Calculated properties

crystal & system & functional & remark & result \\
\hline
Ir(111), with a quarter layer of O in fcc hollows (2×2) & O atom (in CO; bonded to C) of reacted CoCp(CO)2 (split into C6H5CoO (on Ir) and CO (on Ir)), coverage 0.98 per nm² & r2SCAN ΔSCF on r2SCAN+rVV10 geometries & its lab check passed, but had no case like this; other products may be lower & O 1s XPS peak position on a Fermi-referenced binding-energy scale calibrated with one measured line 532.27 eV \\
interstitial O in amorphous Ga2O3 & at a site where it rests at charge 0 as a peroxide ion, with O bonded to Ga at 1.89 Å, Ga at 2.02 Å, and O bonded to Ga at 1.88 Å, Ga at 2.05 Å, Fermi level at the conduction band minimum, against ½O2 & HSE06 (relaxed in HSE06) & a learned potential made the glass; not checked against measurements, and a related check on crystals missed; one site in one model & E$_{form}$, charge state 0 1.52 eV; E$_{form}$, charge state -1 0.36 eV; E$_{form}$, charge state -2 -1.93 eV \\
gaseous Et2S & name: diethyl sulfide & binary-encounter-Bethe (BEB) theory on Hartree-Fock orbitals with an ωB97M-V threshold & - & maximum total electron-impact ionization cross section 14.8 Å² \\
Co_5/SiO$_{2}$(101) (α-cristobalite, 4.9 Si-CH$_{3}$ nm⁻²) & lowest-energy geometry found, no chemical reaction with the support & rev-vdW-DF2 & the same calculation in r2SCAN+rVV10 missed its lab check; may include a change of the surface itself; a lower flat form between the capping groups may have been missed; rests on an intact structure that is metastable against reacting with the surface; a cluster changed between flat and heaped in this method; the flat form isn't level & energy per atom to break the cluster up completely into isolated adatoms on the surface 2.25 eV; energy required to detach a single atom from the cluster onto the bare surface as an isolated adatom 3.08 eV; E$_{f}$/atom, referenced to the bulk metal 2.58 eV; E$_{b}$ = (E$_{slab}$ + n E$_{atom}$ − E$_{cluster}$/slab)/n 2.59 eV; fragmentation energy into adsorbed clusters of 3 and 2 atoms 3.58 eV \\